First-principles data

HSE06 ΔSCF on r²SCAN+rVV10 geometries run on OH-terminated m-HfO2(-111) (terminal OH: 2.3 nm⁻², bridging OH: 2.3 nm⁻²), Cl atom (in Cl2P; bonded to P) of reacted PCl3 (split into Cl2P (on Hf and O) and Cl (on Hf)), coverage = 0.76/nm2 (remark: its lab check passed, but had no case like this; other products may be lower) finished: Cl 2p3/2 BE (vs. E_vac of the adsorbate-free surface, one-point calibration to experiment) = 204.36 eV
r²SCAN+rVV10 run on Ru(0001) with hcp-site O at one-quarter-monolayer coverage in a (2×2) arrangement, band of the rock of CH3 bonded to C (the higher in wavenumber of 2 such; one mode per cell) at the reacting site after the step Pt(MeCp)Me3 → Pt(MeCp)Me2* + Me*, simulation cell of 1.0 nm² (remark: such values missed their lab check in r2SCAN+rVV10; the product may have lower forms) finished: ω_harm = 1034 cm⁻¹, harmonic frequency with H replaced by D = 850 cm⁻¹
PBE0-D3(BJ) on r²SCAN+rVV10 geometries run on a-Hf2Si2O5N2, reaction Si-O + H2 → Si-H + H-O of one molecule with one Si-O bond, site selected as typical, Si–O distance 1.63 Å, first shell of 1 O and 3 N for the attacked Si and 2 Si for the leaving O, Si–O–Si = 132° (remark: the same calculation in r2SCAN+rVV10 missed its lab check on reaction energies; a learned potential made the glass; the search is unsure in glasses with a metal; the attacked bond doesn't fully break) finished: E(product) − E(empty glass) − E(free molecule) = 1.63 eV
harmonic transition-state theory on rev-vdW-DF2 run on SiH3CH3* → CH3* + SiH3* on Br-precovered, Si-terminated Mo3Si(110) (7.4 Br/nm²), A = 1.35 nm² (remark: this method missed its lab check on clean surfaces' barriers; the layer rearranges into a higher form than its reference, and a lower one may exist; an adsorbed state may be short-lived) finished: log10 kb (s⁻¹ per site, unit coverages) at 300 °C = 12.6